First-principles data

| Crystal | Symmetry | Method | Spectral position of the reflectivity minimum [nm] | Reflectance R(λ_dip) [%] |
|---|---|---|---|---|
| ordered Ta0.2Nb0.8C | Immm | r²SCAN | 440 | 33 |
| Ti2NiB2 | P4/mbm | r²SCAN | 660 | 47 |
| Nb2Pd9Cu | P4/mmm | r²SCAN | 450 | 61 |
| Ni3Zn3Ge | R-3m | r²SCAN | 400 | 28 |
| Hf2InB | R-3m | r²SCAN | 600 | 46 |
| BaCu2Si2 | I4/mmm | r²SCAN | 490 | 37 |
| MgAg6In | P4/mmm | r²SCAN | 460 | 58 |
| BaRuAl4 | Pmma | r²SCAN | 720 | 42 |
| YRhZn11 | C2/m | r²SCAN | 430 | 54 |
| V4Cr3Co | Pmmm | r²SCAN | 720 | 54 |
| Mg3Pt2Ag | P4/mmm | r²SCAN | 480 | 61 |
| PrNiGa2 | Cmmm | r²SCAN | 420 | 36 |
| ZnMn4S8 | F-43m | r²SCAN | 650 | 32 |
| YGeSe | P4/nmm | r²SCAN | 440 | 25 |
| Ca2IrPdAl4 | Amm2 | r²SCAN | 480 | 41 |
| Ba2BiSb2 | P4/mbm | r2SCAN+rVV10 | 440 | 40 |